First-principles data

Ge4NBr4Cl, 2D form / HSE06@PBE (remark: doubtful) / E_vac − E_CBM 3.25 eV